Simulation summary

intermetallic Mg₁₄ZnSn (Amm2) was studied in r2SCAN, where its 3d orbital population per Zn atom (occupied states) equals 10, its barycentre of the filled part of the Zn 3d band referenced to the Fermi energy equals -7.43 eV, its 5s orbital population per Sn atom (occupied states) equals 1.9, its barycentre of the filled part of the Sn 5s band referenced to the Fermi energy equals -7.54 eV, its 5p orbital population per Sn atom (occupied states) equals 4.1 and its barycentre of the filled part of the Sn 5p band referenced to the Fermi energy equals -3.05 eV. CuCoSe4 (P21/c) was studied in r2SCAN, where its 3d orbital population per Cu atom (occupied states) equals 9.6, its barycentre of the filled part of the Cu 3d band referenced to the Fermi energy equals -2.66 eV, its 3d orbital population per Co atom (occupied states) equals 7.8, its barycentre of the filled part of the Co 3d band referenced to the Fermi energy equals -2.05 eV, its 4p orbital population per Se atom (occupied states) equals 4.3 and its barycentre of the filled part of the Se 4p band referenced to the Fermi energy equals -4.25 eV.